DFT results

Q: What does ωB97X-D3(BJ) give for gaseous SrCp2 (name: bis(cyclopentadienyl)strontium)?
A: The Hirshfeld charge q(Sr) is 0.71 e and the net charge on each Cp ligand from Hirshfeld population analysis is -0.35 e.

Task: estimate the ωB97X-D3(BJ) result for gaseous SrH⁻ (singlet, anion of: strontium monohydride).
Answer: Hirshfeld charge q(Sr) -0.59 e and Hirshfeld charge q(H) -0.41 e

Q: What does ωB97X-D3(BJ) give for gaseous SrCp (name: (cyclopentadienyl)strontium)?
A: The Hirshfeld charge q(Sr) is 0.40 e, the Hirshfeld fragment charge of Cp is -0.40 e, the Hirshfeld spin density on Sr is 0.94 and the Hirshfeld spin density on the cyclopentadienyl ligand is 0.06.

Task: estimate the ωB97X-D3(BJ) result for gaseous Sr(allyl)2⁻ (doublet, anion of: bis(allyl)strontium).
Answer: Hirshfeld charge q(Sr) 0.06 e, Hirshfeld charge on each allyl ligand -0.53 e, Hirshfeld spin density on Sr 0.90 and Hirshfeld spin population on each allyl ligand 0.05

Q: What does ωB97X-D3(BJ) give for gaseous SrI (name: strontium monoiodide) (remark: the neutral has a lower form)?
A: The Hirshfeld charge q(Sr) is 0.42 e, the Hirshfeld charge q(I) is -0.42 e, the Hirshfeld spin density on Sr is 0.96 and the Hirshfeld spin density on I is 0.04.

Task: estimate the ωB97X-D3(BJ) result for gaseous SrH2⁺ (doublet, rearranged, cation of: strontium dihydride).
Answer: Hirshfeld charge q(Sr) 0.92 e, Hirshfeld charge on each H atom 0.04 e, Hirshfeld spin density on Sr 0.97 and Hirshfeld spin population ρ_spin of each H 0.01

Q: What does ωB97X-D3(BJ) give for gaseous SrF2⁺ (doublet, cation of: strontium difluoride)?
A: The Hirshfeld charge q(Sr) is 1.37 e, the Hirshfeld charge on each F atom is -0.19 e, the Hirshfeld spin density on Sr is -0.01 and the Hirshfeld spin population ρ_spin of each F is 0.50.

Task: estimate the ωB97X-D3(BJ) result for gaseous Sr(OH)⁺ (singlet, cation of: hydroxostrontium).
Answer: Hirshfeld charge q(Sr) 1.36 e and Hirshfeld partial charge of the OH fragment -0.36 e